DFT results

[PBEsol ΔSCF on r²SCAN geometries] monoclinic HfO2 (P21/c), Ba on Hf's site next to S on O's site, charge -2, on the O site with 3 Hf at 2.04 to 2.14 Å, atom: S with 4 Hf at 2.40 to 3.22 Å, 9 O at 2.63 to 3.07 Å and 1 Ba at 2.87 Å, part of the defect (remark: such values missed their lab check, which had only other elements): S 2p binding energy minus that of sulfur substituting for oxygen in charge state 0 = -0.58 eV